Calculated properties

compound & space group & case & observed & method & remark & result \\
\hline
TiSi2O6 & C2, monoclinic & - & - & PBEsol & - & hole mass (harmonic mean over directions) 2.731 m_e \\
InGa3Se4 & P3m1, trigonal & - & - & LDA & - & hole mass (harmonic mean over directions) 0.118 m_e \\
PbFe2TiO6 & R3, rhombohedral & - & - & PBE & doubtful & hole mass (harmonic mean over directions) 1.977 m_e \\
Ta2O5 (ditantalum pentoxide) & Cmmm, orthorhombic & - & - & PBE & - & hole mass (harmonic mean over directions) 2.232 m_e \\
Cs2LiInCl6 & P4/mmm, tetragonal & - & - & PBEsol & - & hole mass (harmonic mean over directions) 1.742 m_e \\
HfGeSn2O8 & Pmm2, orthorhombic & - & - & rVV10 & - & hole mass (harmonic mean over directions) 1.613 m_e \\
4H-SiC & P63mc & -1.5% biaxial strain in the (0001) plane & unstrained SiC (4H, P63mc): hole mass 1 m_e (density-of-states) & PBE+D3 & - & hole mass (harmonic mean over directions) 0.753 m_e \\
Mo2SSe3 & - & atomically thin sheet, +1.6% biaxial strain in its plane & - & PBEsol & doubtful & hole mass (harmonic mean over directions) 0.602 m_e \\
Cs2Cd2Cl3I3 & P-4m2, tetragonal & - & - & PBEsol & doubtful: the gap is so narrow that the bands may be inverted & hole mass (harmonic mean over directions) 0.615 m_e \\
SnGeSi3 & Cm & - & - & LDA & doubtful: the gap is so narrow that the bands may be inverted & hole mass (harmonic mean over directions) 0.135 m_e \\
Zr5SiN8 & F-43m, cubic & - & - & r²SCAN+rVV10 & - & hole mass (harmonic mean over directions) 0.743 m_e \\
Zr2Se3S & - & atomically thin sheet, -1.5% biaxial strain in its plane & - & MS2 & - & hole mass (harmonic mean over directions) 0.203 m_e; energy relative to the unstrained cell 5.691 meV/atom; mean in-plane stress, positive in tension -1.361 N/m \\
marcasite-type ruthenium diphosphide & Pnnm, orthorhombic & +2% uniaxial strain along [100] & - & PBEsol & - & hole mass (harmonic mean over directions) 0.248 m_e; energy relative to the unstrained cell 5.581 meV/atom; uniaxial stress, positive in tension 6.473 GPa \\
GeSiN2O & Cc, monoclinic & +2% uniaxial strain along [010], other dimensions held & - & PBEsol & doubtful & hole mass (harmonic mean over directions) 4.074 m_e \\
BiScSe2Te & R3m & - & - & PBE+D3(BJ) & - & hole mass (harmonic mean over directions) 0.418 m_e \\
SnGeO2 & P4/nmm & -0.8% biaxial strain in the (001) plane & - & rev-vdW-DF2 & - & hole mass (harmonic mean over directions) 1.203 m_e; energy relative to the unstrained cell 1.494 meV/atom; mean in-plane stress, positive in tension -1.629 GPa \\